Simulation summary

With ωB97M-V//ωB97X-D3(BJ), we obtain for gas-phase fragmentation of the AlH2(SH)⁻ anion to AlH(SH)⁻ and atomic hydrogen (remark: not checked against measurements) an energy change on dissociation at 0 K of 2.35 eV.
Calculations on the WF5⁻ + NH2 dissociation channel of gas-phase WF5(NH2)⁻ with ωB97M-V//ωB97X-D3(BJ) (remark: not checked against measurements) yield an energy change on dissociation at 0 K of 3.66 eV.
Calculations on the gas-phase dissociation Mg(NEtMe)(OH)⁺ → Mg(NEtMe)⁺ (rearranged) + OH with ωB97M-V//ωB97X-D3(BJ) (remark: not checked against measurements) yield an energy change on dissociation at 0 K of 4.05 eV.
With ωB97M-V//ωB97X-D3(BJ), we obtain for the reaction BBr2I⁺(g) → BBr2(g) + I⁺(g) (remark: not checked against measurements) an energy change on dissociation at 0 K of 4.05 eV.
With ωB97M-V//ωB97X-D3(BJ), we obtain for gas-phase fragmentation of the MoBr2⁻ anion to MoBr⁻ and atomic bromine (remark: not checked against measurements) an energy change on dissociation at 0 K of 4.57 eV.
With ωB97M-V//ωB97X-D3(BJ), we obtain for the gas-phase dissociation Ti(OtBu)⁻ → Ti + OtBu⁻ (remark: not checked against measurements; a ground state's spin is unsure) an energy change on dissociation at 0 K of 2.94 eV.
Calculations on the gas-phase reaction LuOF⁻ → LuO + F⁻ with ωB97M-V//ωB97X-D3(BJ) (remark: not checked against measurements) yield an energy change on dissociation at 0 K of 3.93 eV.
With ωB97M-V//ωB97X-D3(BJ), we obtain for the gas-phase dissociation FeCpH(CO)⁺ (rearranged) → FeH(CO)⁺ + Cp (remark: not checked against measurements) an energy change on dissociation at 0 K of 3.88 eV.
Calculations on the gas-phase dissociation SiCl2(OSiH3)⁺ → SiCl2⁺ + SiH3O with ωB97M-V//ωB97X-D3(BJ) (remark: not checked against measurements) yield an energy change on dissociation at 0 K of 6.06 eV.
With ωB97M-V//ωB97X-D3(BJ), we obtain for the gas-phase dissociation GeH3(tBu)⁺ → GeH3 + tBu⁺ (remark: not checked against measurements) an energy change on dissociation at 0 K of 0.88 eV.
Calculations on the Cd + I⁻ dissociation channel of gas-phase CdI⁻ with ωB97M-V//ωB97X-D3(BJ) (remark: not checked against measurements) yield an energy change on dissociation at 0 K of 0.47 eV.
Calculations on the gas-phase dissociation SiI(OMe)⁻ → SiI⁻ + OCH3 with ωB97M-V//ωB97X-D3(BJ) (remark: not checked against measurements) yield an energy change on dissociation at 0 K of 4.02 eV.
Calculations on the reaction WH2F⁺(g) → WHF(g) + H⁺(g) with ωB97M-V//ωB97X-D3(BJ) (remark: not checked against measurements) yield an energy change on dissociation at 0 K of 8.01 eV.
Calculations on the gas-phase dissociation SiH3(OCH2CF3)⁺ (in loosely held pieces) → SiH3 + OCH2CF3⁺ (rearranged) with ωB97M-V//ωB97X-D3(BJ) (remark: not checked against measurements) yield an energy change on dissociation at 0 K of 2.20 eV.
With ωB97M-V//ωB97X-D3(BJ), we obtain for the reaction SO2Cl⁺(g) → SO2(g) + Cl⁺(g) (remark: not checked against measurements) an energy change on dissociation at 0 K of 3.50 eV.
With ωB97M-V//ωB97X-D3(BJ), we obtain for the gas-phase reaction CClI⁻ → CCl + I⁻ (remark: not checked against measurements) an energy change on dissociation at 0 K of 0.83 eV.
With ωB97M-V//ωB97X-D3(BJ), we obtain for the gas-phase dissociation InH3(OH2)⁺ (in loosely held pieces) → InH2(OH2)⁺ + H (remark: not checked against measurements) an energy change on dissociation at 0 K of 0.03 eV.
With ωB97M-V//ωB97X-D3(BJ), we obtain for the gas-phase dissociation InMe3(NMe3)⁺ → InMe3⁺ + NMe3 (remark: not checked against measurements) an energy change on dissociation at 0 K of 1.51 eV.
With ωB97M-V//ωB97X-D3(BJ), we obtain for the gas-phase dissociation CF3CH=CF2⁻ → CF3CCF2 + H⁻ (parent molecule: 1,1,3,3,3-pentafluoropropene) (remark: not checked against measurements) an energy change on dissociation at 0 K of 4.35 eV.
Calculations on the gas-phase dissociation SiCl3(NEtMe)⁺ → SiCl2(NEtMe) + Cl⁺ with ωB97M-V//ωB97X-D3(BJ) (remark: not checked against measurements) yield an energy change on dissociation at 0 K of 9.35 eV.
Calculations on the reaction Zn(GeH3)Cl⁺(g) → ZnCl⁺(g) + GeH3(g) with ωB97M-V//ωB97X-D3(BJ) (remark: not checked against measurements) yield an energy change on dissociation at 0 K of 2.10 eV.
With ωB97M-V//ωB97X-D3(BJ), we obtain for the gas-phase dissociation CH2NHMe⁻ → CH2=NH + CH3⁻ (parent molecule: methylaminomethyl radical) (remark: not checked against measurements; more diffuse functions might bind the anion more; the ion is at best metastable) an energy change on dissociation at 0 K of 0.32 eV.
Calculations on the MoF2⁺ + S dissociation pathway of isolated MoSF2⁺ with ωB97M-V//ωB97X-D3(BJ) (remark: not checked against measurements; unsure, as CCSD(T) disagrees) yield an energy change on dissociation at 0 K of 4.15 eV.
With ωB97M-V//ωB97X-D3(BJ), we obtain for the gas-phase dissociation Ru(EtCp)Me(CO)2⁺ → RuMe(CO)2⁺ + EtCp (remark: not checked against measurements) an energy change on dissociation at 0 K of 3.79 eV.